Computed values

Calculations on Re migration by the vacancy mechanism in V2N in P-31m (on V's site, paired with a vacancy of V) with PBEsol on r2SCAN geometries (remark: not checked against measurements; activation energies built on it missed their lab check) yield a migration energy in the (001) plane of 3.47 eV, an upper bound on the migration barrier for three-dimensional diffusion of 3.47 eV and a highest saddle-point energy for solute jumps, relative to the most stable solute–vacancy pair of 3.53 eV.
Calculations on Ir diffusing by the vacancy mechanism in Ni3Si (trinickel silicide) in Pm-3m (substitutional on the Ni site, paired with V_Ni) with PBEsol on r2SCAN geometries (remark: not checked against measurements; activation energies built on it missed their lab check) yield a migration energy for three-dimensional diffusion of 1.37 eV and a highest saddle-point energy for solute jumps, relative to the most stable solute–vacancy pair of 1.37 eV.
Calculations on Zr migration by the vacancy mechanism in Ta in Im-3m (path: the lowest for long-range travel, on Ta's site, paired with a vacancy of Ta) with RPBE yield an activation barrier for hopping of 0.77 eV.
With RPBE, we obtain for diffusion of the pair of substitutional P and a vacancy on Si sites in bulk C11b WSi2 (remark: not checked against measurements) a barrier to migration of 0.89 eV.
Calculations on In migration by the vacancy mechanism in MoC in P-6m2 (on Mo's site, paired with a vacancy of Mo) with r²SCAN (remark: not checked against measurements; activation energies built on it missed their lab check) yield a migration energy in the (001) plane of 3.52 eV, an upper bound on the migration barrier for three-dimensional diffusion of 3.69 eV and a highest saddle-point energy for solute jumps, relative to the most stable solute–vacancy pair of 1.70 eV.
Calculations on La diffusing by the vacancy mechanism in W2C (tungsten hemicarbide) in P-31m (substitutional on the W site, paired with V_W) with optB86b-vdW on r2SCAN geometries (remark: not checked against measurements; activation energies built on it missed their lab check) yield a migration energy in the (001) plane of 4.30 eV, an upper bound on the migration barrier for three-dimensional diffusion of 4.57 eV and a highest saddle-point energy for solute jumps, relative to the most stable solute–vacancy pair of 4.04 eV.
Calculations on Mn diffusing by the vacancy mechanism in Al3Ru2 in I4/mmm (substitutional on the Al site, paired with V_Al) with RPBE on r2SCAN geometries (remark: not checked against measurements; an upper bound; activation energies built on it missed their lab check) yield a migration energy in the (001) plane of 0.75 eV, an upper bound on the migration barrier for three-dimensional diffusion of 3.11 eV and a highest saddle-point energy for solute jumps, relative to the most stable solute–vacancy pair of 0.48 eV.
Calculations on Cd diffusing by the vacancy mechanism in TiSi (titanium monosilicide) in Pnma (on the Si site, paired with a V_Si, axes b < c < a) with optB86b-vdW on r2SCAN geometries (remark: not checked against measurements; an upper bound; activation energies built on it missed their lab check) yield an Em along [100] of 2.97 eV, an upper bound on the migration barrier for three-dimensional diffusion of 3.29 eV and a highest saddle-point energy for solute jumps, relative to the most stable solute–vacancy pair of 2.48 eV.
Calculations on Ag diffusing by the vacancy mechanism in ZrC (zirconium(IV) carbide) in Fm-3m (substitutional on the C site, paired with V_C) with optB86b-vdW on r2SCAN geometries (remark: not checked against measurements; activation energies built on it missed their lab check) yield a migration energy for three-dimensional diffusion of 3.36 eV and a highest saddle-point energy for solute jumps, relative to the most stable solute–vacancy pair of 2.12 eV.
Calculations on Ir migration by the interstitial mechanism in MoP in P-6m2 with PBEsol on r2SCAN geometries (remark: not checked against measurements) yield a migration energy for three-dimensional diffusion of 1.94 eV and a solution energy at the highest saddle point, relative to bulk Ir of 7.59 eV.
With r²SCAN, we obtain for diffusion of the interstitial C along the coincidence interface of IrAl(110) with Ta-terminated WC-type TaN(0001) (matched at 9:16 surface cells, rotated by 5.9°, TaN strained by -0.4% and -4.2%) (remark: this method missed its lab check; an idealized interface) an activation energy for migration along [001] of 2.43 eV, an activation energy for migration along [1-10] of 2.43 eV, a minimum migration barrier over directions, relative to the bulk value of 2.20 eV and a migration barrier in the easiest direction minus the bulk's, plus the segregation energy of -2.01 eV.
With PBEsol on r2SCAN geometries, we obtain for Y diffusing by the vacancy mechanism in PtAl2 (platinum dialuminide) in Fm-3m (substitutional on the Al site, paired with V_Al) (remark: not checked against measurements; activation energies built on it missed their lab check) a migration energy for three-dimensional diffusion of 1.04 eV and a highest saddle-point energy for solute jumps, relative to the most stable solute–vacancy pair of 0.05 eV.